NaTlO2 in I41/amd, (101) surface, 8.5 Å film | WC (remark: doubtful: it includes the strain energy of another functional's geometry) | surface energy 0.61 J/m2
Ga5As2Sb3 in I-4m2, (100) surface, 8.4 Å film | GAM (remark: doubtful: it includes the strain energy of another functional's geometry) | surface energy 0.37 J/m2
CoTi2S4 in C2/m, (100) surface, 11.0 Å film | hybrid DFT (HSE06) (remark: doubtful: it includes the strain energy of another functional's geometry) | surface energy 1.94 J/m2
(11-20) Cs2NaMnH6 surface in P-3m1, 6.2 Å slab | DFT (PBEsol) | surface energy 0.21 J/m2